First-principles data

* Fe5Ga2Si (No. 139): hybrid DFT (HSE06) theoretical band-gap energy 0.0 eV
* Ba2CdS2F2 (No. 115): hybrid DFT (HSE06) theoretical band-gap energy 3.4 eV
* MgIr4B4 (No. 137): DFT (r2SCAN) theoretical band-gap energy 0.0 eV
* AgCuO2 (No. 10): hybrid DFT (HSE06) theoretical band-gap energy 0.5 eV
* AlCr4S8 (No. 216): DFT (r2SCAN) theoretical band-gap energy 0.0 eV
* Sr3AlSbO7 (No. 107): hybrid DFT (HSE06) theoretical band-gap energy 2.9 eV
* RbCaAs (No. 129): hybrid DFT (HSE06) theoretical band-gap energy 2.1 eV
* FePaAsO5 (C2/c): r²SCAN+U theoretical band-gap energy 2.1 eV
* Rb5NbO4F2 (No. 38): hybrid DFT (HSE06) theoretical band-gap energy 5.2 eV
* CsHg5Cl11 (C2/m): hybrid DFT (HSE06) theoretical band-gap energy 3.9 eV
* Cs3Ti3Te11 (No. 14): r²SCAN+rVV10 theoretical band-gap energy 0.3 eV
* Ba7Rh(BO3)6 (No. 148): hybrid DFT (HSE06) theoretical band-gap energy 1.8 eV